crystal, space group, system, functional, result
BiNiO3, P2_1/m, "(121) surface, top layer 3 O, then O", r2SCAN+U, magnetic moment within the atomic spheres of the uppermost Ni atoms 1.62 μB
Ti5Si3, I4/mcm, "(001) surface, top layer half a layer of Si, then 2 Ti", r²SCAN, magnetic moment within the atomic spheres of the uppermost Ti atoms 0.48 μB
Sr2CoF6, P2_1/c, "(100) surface, top layer F, then Sr, F and F", r2SCAN+U, magnetic moment within the atomic spheres of the uppermost Co atoms 2.60 μB
W2O2(PO4)(P2O7), P-1, "(01-1) surface, top layer O, then O (out of 3 O), WOP, O, 2 O (out of 3 O) and O", r2SCAN+U, magnetic moment within the atomic spheres of the uppermost W atoms 0.32 μB
BaCrF5, P2_12_12_1, "(010) surface, top layer half a layer of F, then BaCrF, F, half a layer of F and F", r2SCAN+U, magnetic moment within the atomic spheres of the uppermost Cr atoms 2.34 μB
NiSb2O6, P4_2/mnm, "(100) surface, top layer 3 O, then NiSb2", r2SCAN+U, magnetic moment within the atomic spheres of the uppermost Ni atoms 1.70 μB
Y2ScCrS6, P2_1/c, "(111) surface, top layer S, then 3 S", r²SCAN, magnetic moment within the atomic spheres of the uppermost Cr atoms 2.65 μB
W5Si3-type Cr5Si3, -, "(101) surface, top layer Cr, then Si", r²SCAN, magnetic moment within the atomic spheres of the uppermost Cr atoms 3.07 μB
La2CuO4, Cmce, "(001) surface, ending in half a plane of O over O", r²SCAN, magnetic moment within the atomic spheres of the uppermost Cu atoms 0.48 μB
VPt3, Pm-3m, "(110) surface, top layer half a layer of VPt, then 2 Pt", r²SCAN, magnetic moment within the atomic spheres of the uppermost V atoms 1.95 μB
FeGa2Se4, I-4, "(001) surface, top layer half a layer of Ga, then 2 Se", r²SCAN, magnetic moment within the atomic spheres of the uppermost Fe atoms 3.56 μB
K3Mn2O8, R-3m, "(01-12) surface, ending in O over K", r²SCAN, magnetic moment within the atomic spheres of the uppermost Mn atoms 0.33 μB
Fe3Ir8, C2/m, "(31-2) surface, top layer Fe3Ir8, then Fe3Ir8", r²SCAN, magnetic moment within the atomic spheres of the uppermost Fe atoms 3.35 μB
FeGaF6, R-3, "(10-14) surface, top layer 2 F, then FeGaF2", r2SCAN+U, magnetic moment within the atomic spheres of the uppermost Fe atoms 3.84 μB
Mn4Al11, P-1, "(001) surface, top layer Mn, then 2 Al", r²SCAN, magnetic moment within the atomic spheres of the uppermost Mn atoms 3.34 μB
SrFe2As2, I4/mmm, "(103) surface, top layer Fe, then As", r²SCAN, magnetic moment within the atomic spheres of the uppermost Fe atoms 2.93 μB
Mn2InCr3Se8, R-3m, "(0001) surface, top layer half a layer of In, then Mn", r²SCAN, magnetic moment within the atomic spheres of the uppermost Mn atoms 4.11 μB; magnetic moment within the atomic spheres of the uppermost Cr atoms 3.01 μB
Eu3Al2As4, C2/c, "(110) surface, top layer AlAs, then Eu", r2SCAN+rVV10, magnetic moment within the atomic spheres of the uppermost Eu atoms 6.86 μB
CuCrO2, R-3m, "(01-12) surface, top layer O, then CuCr", r2SCAN+U, magnetic moment within the atomic spheres of the uppermost Cr atoms 2.39 μB
CrMoO4F, P4/nmm, "(101) surface, top layer half a layer of O, then half a layer of F, half a layer of O and Mo", r2SCAN+U, magnetic moment within the atomic spheres of the uppermost Cr atoms 2.27 μB
GdScS3, Pnma, "(001) surface, top layer 2 S, then S", r²SCAN, magnetic moment within the atomic spheres of the uppermost Gd atoms 6.96 μB
Gd4Hf3O12, P-1, "(1-20) surface, ending in O over O, O and O", r²SCAN, magnetic moment within the atomic spheres of the uppermost Gd atoms 6.83 μB
FeSbTe, P2_1/c, "(001) surface, top layer SbTe, then 2 Fe", r²SCAN, magnetic moment within the atomic spheres of the uppermost Fe atoms 2.49 μB
KIrF6, R-3, "(11-20) surface, top layer F, then F, F and KIr", r²SCAN, magnetic moment within the atomic spheres of the uppermost Ir atoms 0.88 μB
CaCuCrS3, P2_1/m, "(100) surface, top layer Cu, then S", r²SCAN, magnetic moment within the atomic spheres of the uppermost Cr atoms 2.77 μB
Rb2Co3S4, Ibam, "(110) surface, top layer half a layer of Co, then 2 S and Rb", r²SCAN, magnetic moment within the atomic spheres of the uppermost Co atoms 2.26 μB
VFeP, Pnma, "(210) surface, top layer P, then V", r²SCAN, magnetic moment within the atomic spheres of the uppermost V atoms 0.95 μB
Sr2MnReO6, P21/c, "(010) surface, ending in O over O", r²SCAN, magnetic moment within the atomic spheres of the uppermost Mn atoms 3.74 μB; magnetic moment within the atomic spheres of the uppermost Re atoms 0.22 μB
MnSn(BO3)2, R-3, "(01-12) surface, top layer half a layer of B2O2, then 2 O", r2SCAN+U, magnetic moment within the atomic spheres of the uppermost Mn atoms 4.24 μB
Ba6PtRu2O12Cl2, P-3m1, "(01-11) surface, top layer O, then Ba and BaO2Cl", r²SCAN, magnetic moment within the atomic spheres of the uppermost Ru atoms 1.35 μB
Y5Rh2O12, C2/m, "(11-2) surface, top layer O, then RhO4", r²SCAN, magnetic moment within the atomic spheres of the uppermost Rh atoms 0.83 μB
CrF4, C2/c, "(100) surface, ending in F over F and CrF", r2SCAN+U+rVV10, magnetic moment within the atomic spheres of the uppermost Cr atoms 1.55 μB